Compound & Symmetry & Case & Theory & Nearest-neighbor distance of Pt in the bulk [Å] & Löwdin charge of Pt in the bulk [e] \\
\hline
Mo & Im-3m & Pt on Mo's site at the 1/2⟨111⟩ screw dislocation, Burgers vector 1/2⟨111⟩, line along ⟨111⟩, one defect per 8.1 Å of line & GGA-PBEsol & 2.75 & 0.34 \\